FeF3(01-12) surface at its five-coordinated site, reaction Fe* + F* + Hhfac(g) → Fe(hfac)* + HF(g) at a top Fe atom (originally bonded to 5 F), 1.33 nm² cell / rev-vdW-DF2//r2SCAN+rVV10 (remark: not checked against measurements) / reaction energy of the ligand's uptake -0.51 eV